According to PBEsol, a P dopant on a Se site (site 5 of 6) in trigonal MgCdSe2 (space group P3m1, No. 156) (substitution level 1/24) has a substitution energy E_sub of 2.99 eV.
According to rev-vdW-DF2, a (010) slab of monoclinic LaAs2 (space group P21/c, No. 14) (3.4 Å thick film) (remark: doubtful: it includes the strain energy of another functional's geometry) has a surface energy γ of 0.92 J m⁻².